First-principles data

When gaseous LiCl (name: lithium chloride) is calculated with binary-encounter-Bethe (BEB) theory on G0W0 levels//ωB97X-D3(BJ) (remark: not checked against measurements), the total electron ionization cross section at 10 eV is 0.0242 Å², the total electron ionization cross section at 12 eV is 0.891 Å², the total electron ionization cross section at 15 eV is 2.22 Å², the total electron ionization cross section at 20 eV is 3.81 Å², the total electron ionization cross section at 30 eV is 5.53 Å² and the total electron ionization cross section at 50 eV is 6.46 Å².

We ran binary-encounter-Bethe (BEB) theory on G0W0 levels//ωB97X-D3(BJ) on gaseous NiH(acac) (name: (acetylacetonato)hydridonickel) (remark: not checked against measurements) and found that its total electron ionization cross section at 10 eV is 0.151 Å², its total electron ionization cross section at 12 eV is 0.802 Å², its total electron ionization cross section at 15 eV is 2.24 Å², its total electron ionization cross section at 20 eV is 5.80 Å², its total electron ionization cross section at 30 eV is 11.4 Å² and its total electron ionization cross section at 50 eV is 16.7 Å².

When gaseous SiF3(Me-amd) (name: (N,N'-dimethylacetamidinato)trifluorosilane) is calculated with binary-encounter-Bethe (BEB) theory on G0W0 levels//ωB97X-D3(BJ) (remark: not checked against measurements), the total electron ionization cross section at 10 eV is 0.104 Å², the total electron ionization cross section at 12 eV is 0.387 Å², the total electron ionization cross section at 15 eV is 1.27 Å², the total electron ionization cross section at 20 eV is 4.92 Å², the total electron ionization cross section at 30 eV is 11.4 Å² and the total electron ionization cross section at 50 eV is 17.6 Å².

We ran binary-encounter-Bethe (BEB) theory on G0W0 levels//ωB97X-D3(BJ) on gaseous IrS2 (name: iridium disulfide) (remark: not checked against measurements; spin-contaminated) and found that its total electron ionization cross section at 10 eV is 0.288 Å², its total electron ionization cross section at 12 eV is 1.38 Å², its total electron ionization cross section at 15 eV is 3.69 Å², its total electron ionization cross section at 20 eV is 7.02 Å², its total electron ionization cross section at 30 eV is 11.1 Å² and its total electron ionization cross section at 50 eV is 13.8 Å².

When gaseous Ge(NH2)2 (name: diamidogermanium) is calculated with binary-encounter-Bethe (BEB) theory on G0W0 levels//ωB97X-D3(BJ) (remark: not checked against measurements), the total electron ionization cross section at 10 eV is 0.204 Å², the total electron ionization cross section at 12 eV is 1.01 Å², the total electron ionization cross section at 15 eV is 2.30 Å², the total electron ionization cross section at 20 eV is 4.36 Å², the total electron ionization cross section at 30 eV is 7.17 Å² and the total electron ionization cross section at 50 eV is 9.26 Å².

We ran binary-encounter-Bethe (BEB) theory on G0W0 levels//ωB97X-D3(BJ) on gaseous Nb(NtBu)Br3 (name: tribromo(tert-butylimido)niobium) (remark: not checked against measurements) and found that its total electron ionization cross section at 10 eV is 0.0211 Å², its total electron ionization cross section at 12 eV is 1.20 Å², its total electron ionization cross section at 15 eV is 5.57 Å², its total electron ionization cross section at 20 eV is 13.1 Å², its total electron ionization cross section at 30 eV is 22.7 Å² and its total electron ionization cross section at 50 eV is 29.8 Å².

We ran binary-encounter-Bethe (BEB) theory on G0W0 levels//ωB97X-D3(BJ) on gaseous AlH2(nBu) (name: butyldihydridoaluminium) (remark: not checked against measurements) and found that its total electron ionization cross section at 10 eV is 0.0220 Å², its total electron ionization cross section at 12 eV is 0.536 Å², its total electron ionization cross section at 15 eV is 2.42 Å², its total electron ionization cross section at 20 eV is 6.27 Å², its total electron ionization cross section at 30 eV is 11.5 Å² and its total electron ionization cross section at 50 eV is 15.3 Å².

We ran binary-encounter-Bethe (BEB) theory on G0W0 levels//ωB97X-D3(BJ) on gaseous MoO2(NH2)2 (name: diamidodioxomolybdenum) (remark: not checked against measurements) and found that its total electron ionization cross section at 10 eV is 0.0136 Å², its total electron ionization cross section at 12 eV is 0.392 Å², its total electron ionization cross section at 15 eV is 1.68 Å², its total electron ionization cross section at 20 eV is 4.47 Å², its total electron ionization cross section at 30 eV is 8.46 Å² and its total electron ionization cross section at 50 eV is 12.1 Å².

When gaseous AlCl2 (name: aluminium dichloride) is calculated with binary-encounter-Bethe (BEB) theory on G0W0 levels//ωB97X-D3(BJ) (remark: not checked against measurements), the total electron ionization cross section at 10 eV is 0.114 Å², the total electron ionization cross section at 12 eV is 0.369 Å², the total electron ionization cross section at 15 eV is 1.78 Å², the total electron ionization cross section at 20 eV is 4.41 Å², the total electron ionization cross section at 30 eV is 7.57 Å² and the total electron ionization cross section at 50 eV is 9.73 Å².

We ran binary-encounter-Bethe (BEB) theory on G0W0 levels//ωB97X-D3(BJ) on gaseous Sb(tBu)Cl2 (name: (tert-butyl)dichloroantimony) (remark: not checked against measurements) and found that its total electron ionization cross section at 10 eV is 0.147 Å², its total electron ionization cross section at 12 eV is 0.778 Å², its total electron ionization cross section at 15 eV is 3.60 Å², its total electron ionization cross section at 20 eV is 9.15 Å², its total electron ionization cross section at 30 eV is 16.7 Å² and its total electron ionization cross section at 50 eV is 22.3 Å².

We ran binary-encounter-Bethe (BEB) theory on G0W0 levels//ωB97X-D3(BJ) on gaseous SiMeI3 (name: triiodo(methyl)silane) (remark: not checked against measurements) and found that its total electron ionization cross section at 10 eV is 0.189 Å², its total electron ionization cross section at 12 eV is 2.38 Å², its total electron ionization cross section at 15 eV is 6.52 Å², its total electron ionization cross section at 20 eV is 12.3 Å², its total electron ionization cross section at 30 eV is 19.1 Å² and its total electron ionization cross section at 50 eV is 22.8 Å².

We ran binary-encounter-Bethe (BEB) theory on G0W0 levels//ωB97X-D3(BJ) on gaseous Se(OMe)2 (name: dimethoxoselenium) (remark: not checked against measurements) and found that its total electron ionization cross section at 10 eV is 0.252 Å², its total electron ionization cross section at 12 eV is 0.803 Å², its total electron ionization cross section at 15 eV is 2.08 Å², its total electron ionization cross section at 20 eV is 4.88 Å², its total electron ionization cross section at 30 eV is 9.13 Å² and its total electron ionization cross section at 50 eV is 12.8 Å².

When gaseous AuBr (name: gold monobromide) is calculated with binary-encounter-Bethe (BEB) theory on G0W0 levels//ωB97X-D3(BJ) (remark: not checked against measurements), the total electron ionization cross section at 10 eV is 0.0606 Å², the total electron ionization cross section at 12 eV is 0.851 Å², the total electron ionization cross section at 15 eV is 2.68 Å², the total electron ionization cross section at 20 eV is 5.34 Å², the total electron ionization cross section at 30 eV is 8.55 Å² and the total electron ionization cross section at 50 eV is 10.8 Å².

When gaseous TiCp(OH)3 (name: (cyclopentadienyl)trihydroxotitanium) is calculated with binary-encounter-Bethe (BEB) theory on G0W0 levels//ωB97X-D3(BJ) (remark: not checked against measurements), the total electron ionization cross section at 10 eV is 0.206 Å², the total electron ionization cross section at 12 eV is 0.967 Å², the total electron ionization cross section at 15 eV is 3.20 Å², the total electron ionization cross section at 20 eV is 7.69 Å², the total electron ionization cross section at 30 eV is 14.3 Å² and the total electron ionization cross section at 50 eV is 20.1 Å².

We ran binary-encounter-Bethe (BEB) theory on G0W0 levels//ωB97X-D3(BJ) on gaseous AlPhCl2 (name: dichloro(phenyl)aluminium) (remark: not checked against measurements) and found that its total electron ionization cross section at 10 eV is 0.132 Å², its total electron ionization cross section at 12 eV is 0.888 Å², its total electron ionization cross section at 15 eV is 3.65 Å², its total electron ionization cross section at 20 eV is 9.07 Å², its total electron ionization cross section at 30 eV is 16.5 Å² and its total electron ionization cross section at 50 eV is 22.3 Å².

When gaseous NS (name: nitrogen monosulfide) is calculated with binary-encounter-Bethe (BEB) theory on G0W0 levels//ωB97X-D3(BJ) (remark: not checked against measurements), the total electron ionization cross section at 10 eV is 0.0717 Å², the total electron ionization cross section at 12 eV is 0.227 Å², the total electron ionization cross section at 15 eV is 0.658 Å², the total electron ionization cross section at 20 eV is 1.78 Å², the total electron ionization cross section at 30 eV is 3.40 Å² and the total electron ionization cross section at 50 eV is 4.73 Å².